{"compound": "Hf2Ti2GeSi7", "space_group": "C2", "system": "substitutional Zn impurity at the Ge site, substitution level 1/4", "method": "rev-vdW-DF2", "density of states within about 0.4 eV of the Fermi energy [states/eV per atom]": 0.381}
{"compound": "MgCo6AsP3", "space_group": "P-6m2", "method": "r2SCAN meta-GGA", "density of states within about 0.4 eV of the Fermi energy [states/eV per atom]": 0.589}
{"compound": "Nb2Pd4TlGa", "space_group": "Pmmm", "method": "BEEF-vdW", "density of states within about 0.4 eV of the Fermi energy [states/eV per atom]": 0.683}
{"compound": "Ge2SnSiC6", "space_group": "Cm", "method": "DFT (PBEsol)", "density of states within about 0.4 eV of the Fermi energy [states/eV per atom]": 0.192}
{"compound": "Ru2Al3", "space_group": "I4/mmm", "method": "HISS", "density of states within about 0.4 eV of the Fermi energy [states/eV per atom]": 0.182}
{"compound": "Cr5Al8", "space_group": "R3m", "system": "Ga substituting for Al (next to 9 Al and 3 Cr), 1 in 16", "method": "AM05", "density of states within about 0.4 eV of the Fermi energy [states/eV per atom]": 0.872, "spin polarisation near the Fermi level [%]": -1.71, "net spin magnetisation per cell [μB]": 4.458, "largest on-site spin moment [μB]": 0.793}
{"compound": "MoCrAsP3", "space_group": "Cm", "method": "DFT-LDA", "density of states within about 0.4 eV of the Fermi energy [states/eV per atom]": 0.418}
{"compound": "HfZnGa2", "space_group": "P4/mmm", "system": "neutral Hf vacancy, 32-atom supercell", "method": "TM", "density of states within about 0.4 eV of the Fermi energy [states/eV per atom]": 0.299}
{"compound": "Ag2SnSbTe4", "space_group": "P2/m", "method": "HSE12", "density of states within about 0.4 eV of the Fermi energy [states/eV per atom]": 0.212}
{"compound": "Zr3Ga3Al", "space_group": "C2/m", "method": "HSE06 hybrid DFT", "density of states within about 0.4 eV of the Fermi energy [states/eV per atom]": 0.384}
{"compound": "Ir4InSe8", "space_group": "I-4m2", "system": "neutral In-on-Se antisite (3-fold site), 26-atom cell", "method": "HSE06 hybrid DFT", "density of states within about 0.4 eV of the Fermi energy [states/eV per atom]": 0.139}
{"compound": "SrCaZn2Sn2", "space_group": "P3m1", "system": "substitutional Ba impurity at the Sr site, substitution level 1/4", "method": "r2SCAN meta-GGA", "density of states within about 0.4 eV of the Fermi energy [states/eV per atom]": 0.155}
{"compound": "CaCu5-type YbNi5", "method": "r2SCAN meta-GGA", "remark": "4f moments left out", "density of states within about 0.4 eV of the Fermi energy [states/eV per atom]": 1.010, "spin polarisation near the Fermi level [%]": -61.85, "largest on-site spin moment [μB]": 0.555}
{"compound": "Ni4CuIn", "space_group": "F-43m", "system": "neutral In vacancy, 24-atom supercell", "method": "HISS", "remark": "not the ground state; doubtful", "density of states within about 0.4 eV of the Fermi energy [states/eV per atom]": 0.579}
{"compound": "TiV14W12", "space_group": "I4/mmm", "method": "LAK", "density of states within about 0.4 eV of the Fermi energy [states/eV per atom]": 1.021}
{"compound": "Ga3Al3N5As", "space_group": "P3m1", "system": "neutral Ga vacancy (site 2 of 3), 48-atom cell", "method": "r²SCAN+SOC", "density of states within about 0.4 eV of the Fermi energy [states/eV per atom]": 0.073}
{"compound": "Ba4SrCa3", "space_group": "P4/mmm", "system": "neutral Sr-on-Ba antisite defect, 32-atom supercell", "method": "r2SCAN meta-GGA", "density of states within about 0.4 eV of the Fermi energy [states/eV per atom]": 1.521}
{"compound": "MgScZr2C", "space_group": "P4/mmm", "system": "substitutional Mn impurity at the Mg site, substitution level 1/8", "method": "DFT (PBEsol)", "density of states within about 0.4 eV of the Fermi energy [states/eV per atom]": 0.774, "spin polarisation near the Fermi level [%]": -3.74, "net spin magnetisation per cell [μB]": 3.645, "largest on-site spin moment [μB]": 3.823}
{"compound": "VNiP", "space_group": "P-62m", "method": "MGGAC", "density of states within about 0.4 eV of the Fermi energy [states/eV per atom]": 0.833}
{"compound": "RuPtNi2", "space_group": "P4/mmm", "method": "vdW-DF-cx", "density of states within about 0.4 eV of the Fermi energy [states/eV per atom]": 1.301}
{"compound": "YRuCo2Ga4", "space_group": "R-3m", "method": "BEEF-vdW", "density of states within about 0.4 eV of the Fermi energy [states/eV per atom]": 0.594}
{"compound": "Pd7Cu2", "space_group": "P-31m", "system": "substitutional Zn impurity at the Cu site, 25% Zn-doped", "method": "r²SCAN+D3(BJ)-ATM", "density of states within about 0.4 eV of the Fermi energy [states/eV per atom]": 1.095}
{"compound": "MgNi2P2", "space_group": "I4/mmm", "system": "Cu substituting for Ni, 1 in 10", "method": "DFT-LDA", "density of states within about 0.4 eV of the Fermi energy [states/eV per atom]": 0.394}
{"compound": "Sc2Ti2N3", "space_group": "P-1", "system": "substitutional O impurity at the N site (next to 4 Sc and 2 Ti), substitution level 1/15", "method": "r2SCAN meta-GGA", "density of states within about 0.4 eV of the Fermi energy [states/eV per atom]": 0.395}